DFT results

According to DFT (LDA), CN₄Ti₅ (space group R3̄m, #166) has a calculated band gap of 0.00 eV.
At the PBE+U level, Fe₃Ge₂O₇Tl₃ (space group P1̄, #2) shows a largest spin moment on one atom of 3.720 μB.
According to DFT (PBEsol), ordered ZnS₀.₅Te₀.₅ (space group P3m1, #156) has an elastic constant C33 of 122.5 GPa, an elastic constant C44 of 21.64 GPa, a Poisson's ratio (Hill average) of 0.305, a longitudinal speed of sound in a polycrystal of 4.319 km/s, a transverse speed of sound in a polycrystal of 2.287 km/s and an elastic Debye temperature of 265.8 K.
According to DFT (r2SCAN), Sn7Si5 (space group Cm) has a volume of 28.3 Å³ per atom.
According to DFT (r2SCAN), CrN (chromium nitride) (space group P6₃mc, #186) has a density of states within about 0.4 eV of the Fermi level of 0.596 states/eV per atom.
According to HSE06@PBE, LuF₃ (lutetium fluoride) (space group P3̄m1, #164) (-2.4% strain applied along the [0001] axis) has a calculated band gap of 9.90 eV.
At the DFT (PBEsol) level, the Rh-Co compound RhCo (space group P6̄m2, #187) shows a density of states within about 0.2 eV of the Fermi level of 1.156 states/eV per atom, a mean Fermi velocity of 3.465 10⁵ m/s, a spin polarisation near the Fermi level of -17.15 % and a largest spin moment on one atom of 1.960 μB.
At the DFT (PBE) level, ordered Sn₀.₂₅Si₀.₂₅Ge₀.₅ (space group P3m1, #156) (-1.5% strain applied along the [112̄0] axis) shows a density of states within about 0.2 eV of the Fermi level of 0.050 states/eV per atom.